First-principles data

formula; symmetry; case; theory; remark; result
O-vacancy complex with 2 N in place of 2 neighboring O, near the interface between amorphous SiO2 and the amorphous InGaZnO4 beneath it; -; 1.2 Å into the a-InGaZnO4 from interface 2; HSE06; "one site in one model; a metastable level; the glass itself may hold the carrier; this method missed its lab check"; transition level above valence band of amorphous InGaZnO4 (-1/-2) 2.39 eV
GaN(10-10) with adsorbed NH2 (one per top Ga) and H (one per top N); -; "reaction N-H* + N-GaMe2* → (N)2GaMe* + CH4 (later ligand exchange; following N-H* + GaMe3 → N-GaMe2* + CH4; the grafted Ga is bonded to one N and one NH2 of the surface), 0.99 nm² surface cell"; RPBE//r2SCAN+rVV10; "r2SCAN+rVV10 missed its lab check on barriers; a lower path may exist"; activation barrier 1.74 eV
the reaction CH2CHC(O)CHCHCHCH* + O* → CH2CHC(O)CHCHCHC* + OH* on Ni(111); -; -; harmonic transition-state theory on optB88-vdW//rev-vdW-DF2; "the same calculation in rev-vdW-DF2 missed its lab check on barriers; close to its periodic image, so may depend on the cell's size"; "log10 of the forward rate constant in s⁻¹ (200 °C, per site at unit coverages) 0.4; log10 of the forward rate constant in s⁻¹ (300 °C, per site at unit coverages) 2.7; log10 of the forward rate constant in s⁻¹ (400 °C, per site at unit coverages) 4.3; log10 of the backward rate constant in s⁻¹ (300 °C, per site at unit coverages) 4.1"
PCl3 adsorbed on the clean m-ZrO2(-111) surface; -; coverage 0.75 per nm², reacted: split into PCl2 (on O and Zr) and Cl (on Zr), 1 P-Cl bond opened; HSE06-D3//r2SCAN+rVV10; "not checked against measurements; other products may be lower"; reactive adsorption energy from the gas (negative if exothermic) -3.23 eV
hexafluoroacetylacetone (enol) adsorbed on Mo(110), with half a layer of O in threefold hollows (2×1); -; coverage 0.89 per nm², reacted: split into C5HO2F6 (on Mo) and H (on O), 1 O-H bond opened; r2SCAN+rVV10; "not checked against measurements; other products may be lower"; reactive adsorption energy from the gas (negative if exothermic) -2.09 eV
alpha-quartz GeO2; P3121; P at an interstitial site; r2SCAN; this charge state isn't settled; "distance from the P atom to its nearest neighbour, O (charge +5) 1.50 Å; distance from the P atom to its nearest neighbour, O (charge +4) 1.53 Å; distance from the P atom to its nearest neighbour, O (charge +2) 1.61 Å; distance from the P atom to its nearest neighbour, O (charge +1) 1.54 Å; distance from the P atom to its nearest neighbour, O (charge -1) 1.54 Å"
reaction Ti(N(CH3)2)(NH3)* → Ti(N(CH3)2)* + NH3* on N/Ti-terminated TiN(100); -; -; harmonic transition-state theory on rev-vdW-DF2; this method missed its lab check on barriers; "log10 of the forward rate constant in s⁻¹ (200 °C) 2.9; log10 of the forward rate constant in s⁻¹ (300 °C) 4.7; log10 of the forward rate constant in s⁻¹ (400 °C) 5.9; log10 of the backward rate constant in s⁻¹ (300 °C, per site at unit coverages) 8.4"
Si–N bond rupture upon H3PO4 attack on the silicon nitride model compound Si(NH2)2F-NHSiH3 in aqueous media; -; explicit solvation by 3 further H2O, 1 mol dm⁻³ etchant, by an associative mechanism; PBE0-D3(BJ)/SMD//B3LYP-D4; this method missed its lab check; "Gibbs energy of the third intermediate relative to the separated reactants (adduct, 25 °C) -51.5 kJ/mol; Gibbs energy of the fourth transition state relative to the separated reactants (3 H transfers, 25 °C) -55.0 kJ/mol; Gibbs energy of the fourth intermediate relative to the separated reactants (adduct, 25 °C) -92.8 kJ/mol; Gibbs energy of the fifth transition state relative to the separated reactants (Si-N breaks, 25 °C) -65.3 kJ/mol; Gibbs energy of the product complex relative to the separated reactants (25 °C) -93.3 kJ/mol"
OH adsorbed on F-terminated Si(100)-(2×1) with one F per dimer atom; -; intact molecule, surface coverage 0.85 nm^-2; r2SCAN+rVV10; "at best metastable, as a reacted form is lower in r2SCAN+rVV10; a bond of the surface opens"; "shortest bond from adsorbate O to surface Si 1.63 Å; largest change in O-H bond length on adsorption -0.011 Å"
the Σ17 (223)[1-10] symmetric tilt grain boundary in bcc Nb; -; -; r2SCAN; this method missed its lab check; "grain boundary energy 0.929 J/m²; excess volume per area 0.07 Å"
P at the (11-23)[1-100] symmetric tilt grain boundary of hcp Ru; -; segregation site: most compressed Ru, boundary area per solute atom = 0.83 nm²; r2SCAN; this method missed its lab check; segregation energy from a substitutional site in bulk Ru (negative if bound) -0.29 eV
the gas-phase dissociative ionization e⁻ + dmap → CH2NMe2⁺ + MeCHO + 2 e⁻; -; parent molecule: 1-dimethylamino-2-propoxyl radical; CCSD(T)//ωB97X-D3(BJ); not checked against measurements; thermochemical threshold energy at 0 K 5.42 eV
product adduct of CH3OH and Si(OSiH3)3(SCH2CH3) resulting from the gas-phase reaction between CH3CH2SH and Si(OCH3)(OSiH3)3; -; "singlet; second reactant: a molecular model of a methoxy group; surface modeled: silica"; ωB97X-D3(BJ); -; "entropy at 298 K and 1 bar relative to the separated reactants -205.1 J/(mol K); total Hirshfeld charge on the first reactant's atoms 0.14 e"
ring fragment cyclo[CH2CH2CH2CH2CH2] adsorbed on the Si-terminated TaSi2(10-12) facet; -; -; detailed balance with unit sticking on rev-vdW-DF2; this method missed its lab check on binding energies; "log10 of the desorption rate constant in s⁻¹ (200 °C) 11.4; log10 of the desorption rate constant in s⁻¹ (300 °C) 12.0; log10 of the desorption rate constant in s⁻¹ (400 °C) 12.5"
the gas-phase abstraction Mo(PhEt)2 + H → Mo(cyclo[C(CH2CH2)CHCHCHCHCH])(PhEt) + H2; -; PhEt: ethylbenzene; transition-state theory with Eckart tunneling on ωB97M-V//ωB97X-D3(BJ); not checked against measurements; "log10 of the reaction probability per collision (100 °C, high-pressure limit) -7.9; log10 of the reaction probability per collision (200 °C, high-pressure limit) -6.8; log10 of the reaction probability per collision (300 °C, high-pressure limit) -5.9; log10 of the reaction probability per collision (400 °C, high-pressure limit) -5.3"
monoclinic HfO2; -; Ag at an interstitial site, total magnetic moment 1 μB for q = 0 and 0 μB for q = -1; HISS; "one charge is never the lowest (negative U); one vibration describes it poorly; the host also self-traps holes; such values missed their lab check"; emission width at 0 K (hole capture at charge -1) 0.48 eV
amorphous InGaZnO_x (In/Ga/Zn molar ratio 1/3/2); -; O atom (bonded to 1 In and 2 Zn at 1.92 to 2.01 Å), defect-free, melt-quenched sample 1; LAK on r2SCAN geometries; "such values missed their lab check; a learned potential made the glass"; quadrupole coupling C_Q of ¹⁷O 4.87 MHz
gas-phase reaction AlH2(tBu) → AlH2 + tBu; -; -; ωB97M-V//PBE0-D3(BJ); not checked against measurements; "bond dissociation enthalpy at 298 K 293.3 kJ/mol; Gibbs energy of reaction at 298 K and 1 bar 244 kJ/mol; Gibbs energy of reaction at 500 K and 1 bar 210 kJ/mol; Gibbs energy of reaction at 700 K and 1 bar 177 kJ/mol"
alpha-quartz SiO2; P3221; Sn-C pair (Sn_Si–C_O), charge +1, spin 1/2, about C1 symmetry, nucleus: Si with 4 O at 1.59 to 1.70 Å, 2.93 Å from the atom with the most spin; r2SCAN on HSE06 geometries; "this charge is never the stable one; the isotropic part lacks core polarization"; "isotropic ²⁹Si hyperfine coupling a -25.0 MHz; axial ²⁹Si hyperfine coupling b (A∥ = a + 2b) -2.03 MHz"
Si dangling bond (backed by two Ge and one O) with added S near the interface of HfO2/SiO2 on Si0.75Ge0.25(001) strained to Si; -; 0.4 Å deep in Si0.75Ge0.25 from interface 4, the bottom (001) face of Si0.75Ge0.25 in contact with SiO2; HSE06; "one site in one model; the site was built around H, so may be tight; a lower structure may be missing; not checked against measurements"; "binding energy (positive if bound) relative to a free S atom (charge 0 before and after) 3.97 eV; binding energy (positive if bound) relative to a free S atom (charge -1 before and after) 4.65 eV; binding energy (positive if bound) relative to a free S atom (Fermi level at the VBM of Si0.75Ge0.25) 3.97 eV; binding energy (positive if bound) relative to a free S atom (Fermi level at mid-gap of Si0.75Ge0.25) 4.41 eV; binding energy (positive if bound) relative to a free S atom (Fermi level at the CBM of Si0.75Ge0.25) 4.65 eV"
glassy Si3N4; -; reaction Si-N + NH3 → Si-NH2 + H-N of one molecule with one Si-N bond, at one 1.65 Å bond picked for a low transition state and for a low product, with the attacked Si bonded to 4 N, and the leaving N to 3 Si at angles of 118° and 132° to the bond, in the product; r2SCAN+rVV10; "a learned potential made the glass; the attacked bond doesn't fully break"; "distance from the attacked Si to the leaving N 1.78 Å; distance from the attacked Si to the molecule's N 1.73 Å; distance from the molecule's N to the transferred H 2.24 Å; distance from the leaving N to the transferred H 1.02 Å"
SiC; P63mc; carbon occupying the silicon site at a single Shockley fault with (3,1) stacking on the (0001) plane, polytype: 4H, Zhdanov order: towards the Si face, charge: 0, reference: same defect at the cubic site in bulk; PBEsol on rescaled r2SCAN geometries (VASP); not checked against measurements; "site energy (0.9 Å from the fault's middle towards the anion face, in cubic stacking) 0.025 eV; site energy (1.6 Å from the fault's middle towards the cation face, in hexagonal stacking) 0.057 eV; site energy (3.5 Å from the fault's middle towards the anion face, in cubic stacking) -0.009 eV"
the gas-phase dissociative electron attachment e⁻ + FeCp(CO) → Fe(CO) + Cp⁻; -; -; PBE0-D3(BJ)//ωB97X-D3(BJ); "not checked against measurements; a ground state's spin is unsure"; thermochemical threshold energy at 0 K 2.20 eV
clean tungsten (110) surface; -; "reaction Hf(NEtMe)4 → C12H31HfN4* + H* (by C-H scission; Hf(NEtMe)4 = tetrakis(ethylmethylamido)hafnium) at a full inhibitor layer of butanethiol (bound by BuSH → C4H9* + S* + ½ H2; 2.7 per nm²), less one molecule per cell,, in-plane cell area 1.48 nm², pressure of the gas 10 Pa"; transition-state theory on r2SCAN+rVV10; "not checked against measurements; with estimated vibrations"; "Arrhenius activation energy of the reaction from the adsorbed state (250 °C) 0.29 eV; log10 of the prefactor of the reaction from the adsorbed state in s⁻¹ (250 °C) 9.4; log10 of the rate constant of the reaction from the adsorbed state in s⁻¹ (250 °C) 6.6; log10 of the reaction probability per collision (250 °C) -2.7"